Simulation summary

P4O7 (P2_1/c) / r²SCAN+rVV10 / G 9 GPa / E 23 GPa
monoclinic GaAlO3 (C2/m) / r²SCAN+rVV10 / G 95 GPa / E 246 GPa